Simulation summary

Within CCSD(T) with measured sublimation enthalpies and rev-vdW-DF2's formation energy of the solid, the reaction Pt(CH3)2(cod)(g) + 1/2 Si2H6(g) → PtSi(s) + 5 C2H2(g) + 11/2 H2(g) (cod: 1,5-cyclooctadiene) is found to have a reaction enthalpy at 298 K of 8.91 eV.
Within RPBE//rev-vdW-DF2, Ru–ring bond cleavage in adsorbed Ru(cyclo[C(CH2CH2)CHCHCHCH]) on Ru(10-11), giving Ru* and cyclo[C(CH2CH2)CHCHCHCH]* (remark: this method puts whole depositions too far uphill) is found to have a reaction energy at infinite separation of the adsorbed species of 0.38 eV.
the gas-phase dissociative ionization e⁻ + GaMe2(OH) → GaMe(OH)⁺ + CH3 + 2 e⁻ was studied in B2GP-PLYP-D3(BJ)//ωB97X-D3(BJ) (remark: not checked against measurements), where its reaction threshold energy from thermochemistry at 0 K equals 9.81 eV.
Within LAK on r2SCAN geometries, an O atom (bonded to 4 Zn; 2.78 Å from the defect) at an O vacancy holding one H (charge -1; as H on metal; the missing O was bonded to 1 Ga and 3 Zn; nearest metals Zn at 1.5 Å, Zn at 1.6 Å, Zn at 1.8 Å, Zn at 2.0 Å and Zn at 3.3 Å) in amorphous Ga-Zn mixed oxide with a molar Ga-to-Zn ratio of 1:2 (remark: such values missed their lab check; a learned potential made the glass; metals trap two of the electrons, and in HSE06 such forms are almost never as stable as charge +1) is found to have a ¹⁷O quadrupolar coupling constant C_Q of 2.93 MHz.
NiCp2 adsorbed on fluorinated monoclinic HfO2(-111), with 18.3 F per nm² (molecular adsorption, coverage 0.76 nm⁻²) was studied in rev-vdW-DF2//r2SCAN+rVV10 (remark: not checked against measurements; the surface is metastable, as it has a lower form; a bond of the surface opens), where its electronic adsorption energy ΔE_ads, exothermic negative equals -0.55 eV.
Within LAK on r2SCAN geometries, an In atom (bonded to 6 O; 2.58 Å from the defect) at interstitial H (charge +1; as a hydroxyl; nearest metals Zn at 2.2 Å, Zn at 2.5 Å, In at 2.6 Å, In at 2.7 Å and Ga at 2.9 Å) in amorphous oxide with a metal composition of In:Ga:Zn = 5:1:6 (remark: such values missed their lab check, which had only other elements; a learned potential made the glass) is found to have a ¹¹⁵In NMR quadrupolar coupling parameter C_Q of -186 MHz.
the reaction [SnF3(H2O)3]⁺ + F⁻ ⇌ [SnF4(H2O)2] + H2O in aqueous solution was studied in r2SCAN-D4/SMD//B3LYP-D4 with 12 explicit outer waters (remark: the same calculation in ωB97M-V/SMD missed its lab check; the method's mean absolute error on like measurements is 1.9 log units), where its log10 of the stability constant at 25 °C equals 4.6.
Within harmonic transition-state theory on rev-vdW-DF2, H* + NbI5* → HI* + NbI4* on Si-terminated NbSi2(10-12) (remark: this method missed its lab check on barriers; the surface itself rearranges; further bonds break past the saddle) is found to have a log₁₀(k_−1/s⁻¹), reverse step, per site with θ = 1 for each reacting adsorbate, T = 300 °C of 3.3.
Within r2SCAN+rVV10, one W atom on a perfect, vacancy-free 1H-MoS2 ML sheet (freestanding) (remark: not checked against measurements; a trap on the path costs more to leave; assumes that the spin changes freely) is found to have a penetration barrier through the sheet from the landing site of 1.58 eV.
Within transition-state theory on optB88-vdW//r2SCAN+rVV10, the reaction Hf(NMe2)4 → Hf(NMe2)3* + NMe2* (Hf(NMe2)4 = tetrakis(dimethylamido)hafnium) on NiAl(110) (clean surface) (0.92 nm² slab cell, gas phase at 10 Pa) (remark: r2SCAN+rVV10 missed its lab check on sticking probabilities; crowded by its periodic images; the saddle may be that of another motion) is found to have a log10 of the rate constant from the adsorbed state in s⁻¹ at 250 °C of 5.6.
The reaction Si2H6(g) + H* → SiH3* + SiH4(g) (exchange with a surface group; the two bonds swap partners) at a surface Ge atom on hydrogen-terminated Ge(001)-2×1 surface (surface cell area 2.56 nm²) was studied in rev-vdW-DF2//r2SCAN+rVV10 (remark: not checked against measurements), where its activation barrier relative to the adsorbed state equals 2.01 eV, its energy of the transition state above the separated reactants equals 1.67 eV, its E_a,rev (from adsorbed products) equals 2.28 eV and its overall energy barrier including desorption (largest rise from any state to a later one) equals 2.01 eV.
An O atom (of a hydroxyl; neighbours Ga at 1.96 Å (which has 4 O), Zn at 1.99 Å (4 O), Zn at 2.14 Å (4 O); H at 1.017 Å; 1.02 Å from the defect) at interstitial H (charge -1; as a hydroxyl; nearest metals Ga at 2.4 Å, Zn at 2.5 Å, Zn at 2.5 Å, Zn at 2.7 Å and Ga at 2.7 Å) in amorphous oxide with a metal composition of In:Ga:Zn = 1:3:2 was studied in LAK ΔSCF on r2SCAN geometries (remark: a learned potential made the glass; metals trap two of the electrons, and in HSE06 such forms are almost never as stable as charge +1; includes a lasting rearrangement of the glass; without the cell's charged background, about 0.2 eV higher per unit of positive charge), where its O 1s core-level binding energy shift relative to the O average in the defect-free film equals 1.72 eV.